Computed values

Task: estimate the ωB97X-D3(BJ) result for gaseous BrCl (name: bromine monochloride).
Answer: Br–Cl interatomic distance 2.129 angstrom